First-principles data

Within DFT-r2SCAN, ordered CsIn<sub>0.5</sub>Ga<sub>0.5</sub>F<sub>3</sub> in #225 is found to have a shear modulus of 15 GPa and a Young's modulus of 40 GPa.